Simulation summary

lutetium orthoarsenate (P4/nbm)
functional: HSE06+BSE
remark: doubtful
binding energy of the lowest zero-momentum exciton: 0.686 eV
lowest optically allowed excitonic transition energy: 4.383 eV
BSE refractive index at 589 nm: 2.033

C7H3F2N (P21/m), at 4 GPa
functional: G0W0+BSE
binding energy of the lowest zero-momentum exciton: 1.156 eV
lowest optically allowed excitonic transition energy: 4.127 eV
BSE refractive index at 589 nm: 1.829

KSeO4 (P-1)
functional: HSE06+BSE
binding energy of the lowest zero-momentum exciton: 3.200 eV
lowest optically allowed excitonic transition energy: 4.105 eV

C<sub>14</sub>H<sub>14</sub>N<sub>4</sub>O<sub>6</sub> (P-1), ε_[010] = +2.4%, uniaxial
functional: HSE06+BSE
binding energy of the lowest zero-momentum exciton: 1.634 eV